DFT results

crystal  case  theory  remark  result
monoclinic Ga₂O₃  vacancy on the oxygen sublattice (VO), 3-fold Ga-coordinated O site, mean distance 1.87 Å, total magnetic moment 1 μB for q = +1 and 0 μB for q = 0, metastable configuration for q = +1  DD-r2SCAN  one charge is never the lowest (negative U); from an extrapolated curve; such barriers missed their lab check, and real ones can be far lower  height of the crossing point above the initial-state minimum in the configuration coordinate diagram, electron capture at q = +1 0.29 eV
fluorinated w-ZnO(101̄0) (11.9 F/nm²)  ligand transfer F* + NbCl5 → Cl* + NbFCl4, which hands Cl to a top Zn atom (originally bonded to 4 F and 1 O), in-plane supercell area: 1.34 nm2  r2SCAN+rVV10  the surface is metastable, as it has a lower form  bond length of the newly formed Cl–Zn bond in the product state 2.29 Å